DFT results

compound & case & theory & remark & harmonic wavenumber [cm-1] \\
\hline
diamond (C) & Ge$_\text{C}$–C$_\text{i}$ center, charge -1, Cs symmetry, local vibrational mode: the 2nd highest of 5 found about its light atoms & RPBE at r2SCAN's lattice & the defect has a further local mode, which wasn't calculated & 1617 \\